DFT results

PBEsol on HSE06 geometries predicts that Mg substituting for Si adjacent to a Si antisite on the C site in 4H-carborundum (4H, charge -1, S=1/2, C_k and Si_k sites, nearly C_3v-symmetric) has a total carbon spin population of 0.36 electrons, a total magnesium spin population of 0.07 electrons and a total silicon spin population of 0.57 electrons.
PBEsol on HSE06 geometries gives Si on C's site next to a vacancy of C in C in Fd-3m (charge -1, spin 1/2, about C2h symmetry) a total carbon spin population of 0.96 electrons and a total silicon spin population of 0.04 electrons.